First-principles data

We ran r2SCAN+rVV10 on YReNSeF2 (C2/m) and found that its volume is 16.7 Å³/atom.